DFT results

r²SCAN+rVV10 predicts that Ti₃MgO₆ [R-3] (remark: doubtful: the gap is so narrow that the bands may be inverted) has a mean electron mass of 1.44 m_e.